Within r²SCAN, Ti2AlC in P63/mmc (MAX-phase structure, in shear on (0001) along [1-100], other stresses relaxed) is found to have a shortest Ti–Al bond length at peak stress among bonds present in the unstrained crystal of 2.79 Å, a longest Ti-Al distance at maximum stress among pairs that are neighbours in the undeformed lattice of 3.27 Å, a shortest Ti–C bond length at peak stress among bonds present in the unstrained crystal of 2.07 Å, a longest Ti-C distance at maximum stress among pairs that are neighbours in the undeformed lattice of 2.12 Å, a min. Al-Al distance at max. stress (neighbors defined at zero strain) of 3.05 Å and a length of the longest original Al–Al bond at the stress maximum of 3.06 Å. titanium at a Σ5 (001) twist grain boundary in face-centered cubic aluminum (taking the place of aluminum atoms, 2.51 solute atoms per square nanometre) was studied in r²SCAN, where its nearest-neighbour Ti–Al spacing (minimum) equals 2.76 Å and its grain boundary expansion relative to the clean boundary, measured along the boundary normal equals -0.01 Å.